Computed values

Calculations on a pair made of a silicon-on-carbon antisite and a native carbon interstitial in 4H-carborundum with HSE (remark: Si_C–C_i(+4) has rearranged away from the named sites; Si_C–C_i(+4) may not be converged; shallow levels aren't counted) yield a highest stable charge state q_max of 4 e.
Calculations on a pair made of substitutional fluorine on the oxygen site and a nitrogen interstitial in monoclinic hafnium dioxide (P21/c, #14) with HSE (remark: F_O–N_i can rearrange into a lower defect; shallow levels aren't counted) yield a highest stable charge state q_max of 4 e.
Calculations on C on Si's site next to C on Si's site in alpha-quartz SiO2 (P3221) with HSE (remark: shallow levels aren't counted) yield a highest stable charge state q_max of 1 e.
Calculations on a pair made of substitutional calcium on the gallium site and a hydrogen interstitial in gallium mononitride with HSE (remark: shallow levels aren't counted) yield a highest stable charge state q_max of 1 e and a min. stable charge state of 0 e.